First-principles data

transition-state theory on r²SCAN+rVV10 run on clean Ru(0001) surface, reaction C8H17S* → C8H17* + S* at a full inhibitor layer of 1-octanethiol (bound by OctSH → C8H17S* + ½ H2; 5.7 per nm²), surface cell area 1.57 nm² (remark: this method missed its lab check on layers' densities and losses; with estimated vibrations) finished: Arrhenius activation energy of the forward reaction at 250 °C = 0.76 eV, log10 of the forward pre-exponential factor (in s⁻¹) at 250 °C = 13.3, lg(k_forward/s⁻¹) at 250 °C = 6.0, lg(r_f / s⁻¹) per site, reverse reaction excluded, T = 250 °C = 6.0